Calculated properties

One Cl atom captured by the Ti monovacancy in Ti2AlN (P6_3/mmc, #194) was studied in RPBE on rescaled r²SCAN geometries (remark: not checked against measurements), where its base-10 logarithm of the number of vacancies per host atom needed to bind half of the chlorine atoms at 100 °C equals -33.7, its base-10 logarithm of the number of vacancies per host atom needed to bind half of the chlorine atoms at 400 °C equals -19.2 and its base-10 logarithm of the number of vacancies per host atom needed to bind half of the chlorine atoms at 800 °C equals -12.5.
One Cl atom captured by the N monovacancy in vanadium nitride (VN) (P-6m2, #187) was studied in RPBE on rescaled r²SCAN geometries (remark: not checked against measurements; the lowest interstitial has a host atom off its site, which may take a high barrier to reach; in the undisturbed crystal it would dissolve less, bind to vacancies much more strongly and perhaps move faster; the small cell strains the interstitial, raising its energy), where its base-10 logarithm of the number of vacancies per host atom needed to bind half of the chlorine atoms at 100 °C equals -99.0, its base-10 logarithm of the number of vacancies per host atom needed to bind half of the chlorine atoms at 400 °C equals -54.7 and its base-10 logarithm of the number of vacancies per host atom needed to bind half of the chlorine atoms at 800 °C equals -34.1.
Within DFT (r2SCAN), one Cl atom captured by the Ta monovacancy in Ta2AlC (P6_3/mmc, #194) (remark: not checked against measurements) is found to have a base-10 logarithm of the number of vacancies per host atom needed to bind half of the chlorine atoms at 100 °C of -23.2, a base-10 logarithm of the number of vacancies per host atom needed to bind half of the chlorine atoms at 400 °C of -13.2 and a base-10 logarithm of the number of vacancies per host atom needed to bind half of the chlorine atoms at 800 °C of -8.6.